Calculated properties

Compound & Symmetry & Functional & Remark & top zone-centre optical mode [cm-1] \\
\hline
Sc$_3$ZnGa$_3$Ge$_2$ & P-62m & PBEsol & without LO-TO splitting & 246 \\
CsRbCaCl$_4$ & I4mm & PET-MAD-S 1.6 (machine-learned potential) & without LO-TO splitting & 297 \\
MoRu$_4$Al$_3$ & I4/mmm & PBEsol & without LO-TO splitting & 378 \\
FeNi$_2$ & P-62m & PET-OMat-S (machine-learned potential) & without LO-TO splitting & 294 \\